DFT results

crystal	space group	theory	magnetic moment per atom [μB/atom]
C15 HfMo2	-	r2SCAN meta-GGA	0.0
rhombohedral Cs3Cl2	#166	r2SCAN+rVV10	0.0
monoclinic BaCuCoO3	#15	r2SCAN meta-GGA	0.0
rhombohedral La2SnI2	#166	rev-vdW-DF2	0.0